First-principles data

compound, symmetry, case, method, remark, result
hexagonal Zr, #194, Si impurity, PBEsol on r2SCAN geometries, the same calculation in r2SCAN missed its lab check on differences between solutes, "equilibrium activation enthalpy of vacancy-assisted diffusion, with its most stable site as the zero of energy 3.36 eV"
"theta-Al2O3 (-201) slab model (space group C2/m, 10 cation layers, no substrate)", -, "indexed on a 11.8 × 2.9 × 5.6 Å cell, bare", PBEsol on r2SCAN+rVV10 geometries, not checked against measurements, "surface formation energy (mean of both faces) 1.30 J m-2; energy relative to the bulk α (corundum, R-3c) phase 261.1 meV per cation; energy of the crystal that it was cut from relative to the bulk α (corundum, R-3c) phase 94.7 meV per cation; abs. face-to-face vacuum-level offset 0.00 eV"
quartz (O2Si), #154, "Nb_Si, net spin 0 μB at charge +1 and 1 μB at charge 0", r²SCAN, such values missed their lab check, "PL FWHM (0 K, hole capture, initial charge 0) 0.63 eV"
aqueous [Cu(C6H5O)(H2O)5]⁺, -, "octahedral, doublet, ligand bound by 1 phenolic O; ligand, in any protonation state: phenolate", B3LYP-D4/C-PCM with no outer waters, -, bond length from Cu to the ligand's phenolic O 1.905 Å; shortest Cu–O_w bond distance 2.051 Å; longest Cu–O(aqua) distance 2.272 Å
Al adatom on a CsCl-type RuAl(110) surface terminated by both Al and Ru atoms, -, ideal cut, PBEsol, the same calculation in r2SCAN missed its lab check on pure metals' adatoms; uses lower magnetic states in which it wasn't relaxed, "migration barrier parallel to [001] 0.86 eV; diffusion activation energy Q = E_f + E_m along [001], stoichiometric crystal at 300 °C 1.19 eV; E_m (⊥ [001]) 1.00 eV; Q_⊥ (E_f + E_m) for diffusion perpendicular to [001], stoichiometric crystal at 300 °C 1.32 eV"
amorphous InGaZnO4 surface with an OH density of 6.9 nm⁻², -, "reaction O-H* + TiCl4 → O-TiCl3* + HCl (first ligand exchange), 1.16 nm² cell", r2SCAN+rVV10, one patch of a glass that a learned potential made; other bonds change too, transition-state Bader charge of the reacting H atom 0.43 e; transition-state Bader charge of the reacting Ti atom 2.19 e; transition-state Bader charge of the reacting Cl atom -0.47 e
gaseous HfCl3(OtBu), -, name: (tert-butoxo)trichlorohafnium, binary-encounter-Bethe (BEB) theory on Hartree-Fock orbitals with an ωB97M-V threshold, not checked against measurements; Hartree-Fock's electronic state may differ from DFT's, peak total electron-impact ionisation cross-section 24.1 Å²; E(σ_max) for electron-impact ionization 76 eV
formation of [Ga(C2H8N2)(H2O)4]³⁺ from [Ga(H2O)6]³⁺ and C2H8N2 in aqueous solution with release of 2 H2O, -, "ligand, in any protonation state: ethylenediamine", ωB97M-V/SMD//B3LYP-D4 with 12 explicit outer waters plus a DLPNO-CCSD(T) correction found without them, the same calculation in ωB97M-V/SMD missed its lab check; the method's mean absolute error on like measurements is 2.3 log units; a structure keeps a stray imaginary mode, common logarithm of the equilibrium binding constant at 25 °C 14.7
tetragonal N2TaTi, #141, "migration of the Co_N–v_N pair, an ordered alloy", HSE06 on r2SCAN geometries, not checked against measurements; a hybrid on so coarse a k-mesh is unreliable in a metal; activation energies built on it missed their lab check, migration energy for three-dimensional diffusion 2.24 eV
gaseous THF⁺, -, "doublet, cation of: tetrahydrofuran", ωB97X-D3(BJ), -, zero-point energy 3.115 eV
polar o-phase (Pca21) HfO2 (010) film with 6 layers of metal ions and vacuum on both sides, -, "polar axis c, with 3 H2O taken up on each face per 26 Å² cell", r2SCAN+rVV10, not checked against measurements; some molecules are loosely bound and turn easily; sensitive to the arrangement of H, relative change in interlayer spacing from the bulk value for cation layers 1 and 2 (layer 1 at the face with the higher vacuum level) -1.6 %; relative change in interlayer spacing from the bulk value for cation layers 2 and 3 (layer 1 at the face with the higher vacuum level) 0.0 %; relative change in interlayer spacing from the bulk value for cation layers 3 and 4 (layer 1 at the face with the higher vacuum level) -0.3 %; relative change in interlayer spacing from the bulk value for cation layers 4 and 5 (layer 1 at the face with the higher vacuum level) 0.0 %; relative change in interlayer spacing from the bulk value for cation layers 5 and 6 (layer 1 at the face with the higher vacuum level) -1.6 %
Al(N(CH3)3)* → Al* + N(CH3)3* on the Rh(111) surface, -, -, rev-vdW-DF2, -, "transition-state Al–N bond length for the bond being broken 3.31 Å; abs(ν_imag) at the TS, rigid slab 73 cm-1; q_ads(TS), net Bader charge 1.24 e; ZPVE correction to the forward barrier height -0.08 eV"
gaseous COF2, -, name: carbonyl fluoride, ωB97M-V without VV10//ωB97X-D3(BJ), -, permanent dipole moment (PDM) 1.08 D
the gas-phase dissociative ionization e⁻ + dmp → (CH3)2NCH2CHCH2⁺ + H + 2 e⁻, -, parent molecule: 3-dimethylaminopropyl radical, B2GP-PLYP-D3(BJ)//ωB97X-D3(BJ), not checked against measurements, thermodynamic threshold energy at 0 K 9.00 eV
a shorted capacitor of polar (Pca21) Hf0.5Zr0.5O2 (001) between Ti-ended TiN(111) electrodes, -, "8 cation planes thick, ordered alloy, rock-salt TiN strained to fit the film, abrupt single-domain model, polarization counted from cubic fluorite, with 1/2 N added for each outermost cation at its top interface, polarized toward the top interface", RPBE on r2SCAN+rVV10 geometries, not checked against measurements; the reference film became distorted at an interface; includes any change in the interface's reconstruction, "energy relative to the stoichiometric interface (N2 reference at 0 K, uncorrected) -2.97 eV per N added"
superlattice of alternating (110) layers of perovskite SrTiO3 and BaTiO3, -, "2 and 2 cation planes in turn, stress-free, space group Pc", HSE06 on r2SCAN+rVV10 geometries, not checked against measurements, computed electronic band gap 3.61 eV
an extra Rh atom in amorphous SiO2, -, "charge +2, mean over cells' lowest sites", r²SCAN, this method missed its lab check; a learned potential made the glass, minimum interatomic distance to Rh 2.05 Å
step in which adsorbed MoBr4 and adsorbed SiH3 react to give adsorbed MoBr3 and adsorbed SiH3Br on Si-terminated tetragonal MoSi2(112), -, -, RPBE//rev-vdW-DF2, "only an estimate, as no saddle converged", activation barrier with respect to the separately adsorbed reactants 0.52 eV
amorphous InGaZnO_x (In/Ga/Zn molar ratio 5/1/6), -, "Zn atom (bonded to 4 O; 3.13 Å from the defect) at interstitial H (charge -1; as H on metal; nearest metals Zn at 1.7 Å, In at 2.0 Å, In at 2.6 Å, Zn at 3.0 Å and Ga at 3.1 Å)", r²SCAN, "not checked against measurements; a learned potential made the glass; usually not the lowest form at this charge; without the cell's charged background, about 0.2 eV higher per unit of positive charge; with the core hole its sign may differ", "initial-state Zn 1s core-level shift (CLS) from the mean Zn binding energy in the defect-free film 0.19 eV; initial-state contribution to the Zn 1s binding energy shift, referenced to the same atom with no defect present 0.33 eV"
am-In2O3, -, "O atom (bonded to 4 In; 2.87 Å from the defect) at interstitial H (charge +1; as a hydroxyl; nearest metals In at 2.6 Å, In at 2.6 Å, In at 2.8 Å, In at 2.8 Å and In at 3.5 Å)", r²SCAN, such values missed their lab check; a learned potential made the glass, ¹⁷O quadrupolar coupling constant C_Q -2.05 MHz; EFG tensor asymmetry 0.77
amorphous InGaZnO_x (In/Ga/Zn molar ratio 2/1/2), -, "O atom (bonded to 3 In and 1 Zn at 2.00 to 2.39 Å), defect-free, quenched sample 4", HSE06 on r2SCAN geometries, such values missed their lab check; a learned potential made the glass, ¹⁷O quadrupolar coupling constant C_Q 2.20 MHz
gas-phase electron-impact dissociative ionization e + NH2 → NH⁺ + H + 2e, -, -, r2SCAN-D4//ωB97X-D3(BJ), not checked against measurements; a ground state's spin is unsure, thermodynamic threshold energy at 0 K 17.59 eV
bare Cu(111) versus amorphous Si3N4 with 4.3 F and 4.3 NH per nm², -, "initial uptake of HfCl4 with no inhibitor, precursor at 10 Pa", transition-state theory on optB88-vdW//r2SCAN+rVV10 (no better than guessing on published processes), "r2SCAN+rVV10 missed its lab check on sticking probabilities; first steps on ideal surfaces, not a film's selectivity; one patch of a glass that a learned potential made; the limits are for a further step that takes 1 s or no time; the slab has a lower form; this approach missed its lab check on selectivity", lower limit of log10 of the uptake rate on Cu(111) over that on fluorinated Si3N4 (150 °C) -2.7; lower limit of log10 of the uptake rate on Cu(111) over that on fluorinated Si3N4 (250 °C) -4.5; lower limit of log10 of the uptake rate on Cu(111) over that on fluorinated Si3N4 (350 °C) -5.7; upper limit of log10 of the uptake rate on Cu(111) over that on fluorinated Si3N4 (150 °C) 5.4; upper limit of log10 of the uptake rate on Cu(111) over that on fluorinated Si3N4 (250 °C) 5.1; upper limit of log10 of the uptake rate on Cu(111) over that on fluorinated Si3N4 (350 °C) 4.8
"(Al, V) co-doped monoclinic ZrO2 (P21/c) with 9.38% Al and 9.38% V on the cation sites", -, "stress-free, one quasi-random Zr26Al3V3O64 cell", r2SCAN+rVV10, -, Bader charge of Al (average) 2.59 e; Bader charge of Zr (average) 2.68 e; Bader charge of V (average) 2.36 e; Bader charge of O (average) -1.32 e
SF4 adsorbed on bare Ir(111), -, "coverage 0.98 per nm², reacted: split into SF3 (on Ir) and F (on Ir), 1 S-F bond opened", r2SCAN+rVV10, this method missed its lab check; other products may be lower, E_ads for reactive adsorption from the gas phase (negative if exothermic) -1.42 eV
cubic Nb, #229, "unsupported (110) film with a thickness of 1.88 nm, made, 8 atomic layers, 300 K, current along [1-1-1]", PBEsol + non-self-consistent spin-orbit coupling on rescaled r2SCAN geometries, not checked against measurements, width-normalized ballistic conductance 34.1 G₀/nm; ballistic electrical conductance divided by cross-section area 1.42 ×10¹⁵ S/m²; ballistic conductance per unit area normalised by its bulk value 0.743; conductivity normalised by its bulk value at the same constant τ 0.614
"P21/c ZrO2 co-doped with 6.25% Y and 3.12% Ti on the cation sublattice, charge-compensated by vacancies on 1.56% of O sites", -, "stress-free, one quasi-random Zr29Y2TiO63 cell", LDA, not checked against measurements, mean optical dielectric constant 5.24
dissociation of adsorbed Ti(C2H5)(CH3)Cl2 into adsorbed Ti(C2H4)(CH3)Cl2 and an adsorbed H atom on Al-terminated γ-TiAl(110), -, -, rev-vdW-DF2, further bonds break past the saddle, "transition-state C–H bond length for the bond being broken 1.55 Å; abs(ν_imag) at the TS, rigid slab 507 cm-1; q_ads(TS), net Bader charge -1.53 e; ZPVE correction to the forward barrier height -0.11 eV"
aqueous cleavage of the Si-Si bond of SiH2(OH)-SiH2CH3 (a cluster model of carbon-doped silicon) by HF2⁻, -, "3 further explicit waters, etchant at 1 mol/L, associative path", ωB97M-V/C-PCM//B3LYP-D4, this method missed its lab check, "G_rel of the reactant complex (RC) at 25 °C, with the infinitely separated reactants set to zero 23.4 kJ/mol; ΔG of TS1 for Si-F bond formation at 25 °C with respect to the separate reactants 63.8 kJ/mol; relative Gibbs energy of the intermediate adduct (25 °C, separated reactants taken as zero) 36.2 kJ/mol; second transition-state free energy at 25 °C for silicon–silicon bond cleavage with 2 hydrogen transfers, referenced to infinitely separated reactants 89.1 kJ/mol; relative Gibbs energy of the post-reaction complex (25 °C, separated reactants as zero) -112.9 kJ/mol"
"Ru(0001), with a quarter layer of O in hcp hollows (2×2)", -, "C atom (in C2H6N; bonded to 3 H and N; C-N 1.47 Å) of the adsorbed product of the step Ti(NMe2)4 → Ti(NMe2)3* + NMe2*, coverage 0.99 per nm²", r2SCAN+rVV10, the product may have lower forms, internuclear distance of the carbon-hydrogen bond 1.10 Å; z − z(top heavy atom of the adsorbate-free surface) 1.6 Å
rupture of the silicon–oxygen bond of the low-k organosilicate model compound Si(OSiH3)2(CH3)-OSiH3 by HF in an aqueous medium, -, "3 further explicit waters, etchant at 1 mol/L, associative path", r2SCAN-D4/SMD//B3LYP-D4, this method missed its lab check, largest free energy barrier at 25 °C measured from the reactants or any preceding minimum 64.0 kJ/mol; log10 of the Eyring rate constant per bond (s⁻¹) at 25 °C and 1 M etchant 1.6
AlN, -, "C_N, charge -1, no free-carrier scattering, averaged over directions", HSE06 (partly with r2SCAN force constants) + T-matrix and Boltzmann transport, the same calculation in r2SCAN missed its lab check on dopants that give free carriers; the defect's scattering is probably a little low; the change in the bonds probably reaches beyond the atoms calculated, "threshold defect concentration (10% decrease in lattice thermal conductivity κ_lat, 300 K) 7.9e+19 cm⁻³"